First-principles data

With rev-vdW-DF2, we obtain for Co(0001) with adsorbed NbCl<sub>5</sub> and no other surface species or termination layer (molecular adsorbate, areal density 1.19 nm⁻²) a min. d(Nb–Co), adsorbate Nb to surface Co of 2.40 Å.